{"compound": "amorphous Si3N4 with 4.3 NH2 and 4.3 NH per 100 Å² of surface", "system": "reaction [C5HF6O2]* + Ru(EtCp)2 → EtCp* + [C5HF6O2]Ru(EtCp) (Ru(EtCp)2 = bis(ethylcyclopentadienyl)ruthenium) at a full inhibitor layer of hexafluoroacetylacetone (enol) (bound by Hhfac + NH2* → C5HO2F6* + NH3; 1.7 per nm²), less one molecule per cell,, 1.16 nm² supercell, gas pressure 10 Pa", "method": "transition-state theory on rev-vdW-DF2//r²SCAN+rVV10", "remark": "not checked against measurements; from a constrained structure, not a true saddle; its edge-sharing tetrahedra may be unusually reactive; one patch of a glass that a learned potential made; the final products' energy is unknown; the slab has a lower form; with estimated vibrations", "log₁₀ of the net reaction rate per surface site (s⁻¹) at 150 °C, side reactions ignored": -55.9, "log₁₀ of the net reaction rate per surface site (s⁻¹) at 250 °C, side reactions ignored": -45.5, "log₁₀ of the net reaction rate per surface site (s⁻¹) at 350 °C, side reactions ignored": -38.4}